formula & case & method & remark & initial-state O 1s binding-energy shift (relative to its element's mean in the defect-free film) [eV] & initial-state O 1s binding-energy shift (relative to the same atom without the defect) [eV] \\
\hline
amorphous GaZnO_x (Ga/Zn = 1/2) & O atom (bonded to 1 Ga and 2 Zn; 3.04 Å from the defect) at an O vacancy (charge 0; the missing O was bonded to 2 Ga and 2 Zn; nearest metals Ga at 1.5 Å, Zn at 1.5 Å, Ga at 1.9 Å, Zn at 2.9 Å and Ga at 3.5 Å) & r2SCAN & not checked against measurements; a learned potential made the glass; with the core hole its sign may differ & -0.87 & -0.18 \\
amorphous InGaZnO_x (In/Ga/Zn molar ratio 2/1/1) & O atom (bonded to 3 In and 1 Zn; to 3 In without the defect; 2.57 Å from the defect) at an O vacancy with one H 2.6 Å away (charge -1; as H on metal; the missing O was bonded to 1 In, 1 Ga and 2 Zn; the metals nearest to the vacant site are Ga at 1.6 Å, In at 1.7 Å, Zn at 2.2 Å, Zn at 2.3 Å and Zn at 3.6 Å) & r2SCAN & not checked against measurements; a learned potential made the glass; metals trap two of the electrons, and in HSE06 such forms are almost never as stable as charge +1; without the cell's charged background, about 0.2 eV higher per unit of positive charge; with the core hole its sign may differ & -0.22 & 0.12 \\
amorphous InGaZnO_x (In/Ga/Zn molar ratio 4/1/1) & O atom (neighbours In at 2.09 Å (which has 5 O), In at 2.10 Å (5 O), In at 2.13 Å (5 O), In at 2.26 Å (5 O); 2.72 Å from the defect) at an O vacancy (charge 0; the missing O was bonded to 3 In and 2 Zn; nearest metals In at 1.5 Å, In at 2.3 Å, In at 2.4 Å, Zn at 2.4 Å and Zn at 2.5 Å) & r2SCAN & not checked against measurements; a learned potential made the glass; with the core hole its sign may differ & 0.69 & 0.34 \\
amorphous InZnO_x (In/Zn = 1/2) & O atom (bonded to 2 In and 2 Zn; 3.35 Å from the defect) at an O vacancy (charge 0; the missing O was bonded to 2 In and 2 Zn; nearest metals Zn at 1.7 Å, In at 2.1 Å, In at 2.1 Å, Zn at 2.7 Å and Zn at 3.3 Å) & r2SCAN & not checked against measurements; a learned potential made the glass; it may ionize in a larger cell; with the core hole its sign may differ & 0.03 & -0.01 \\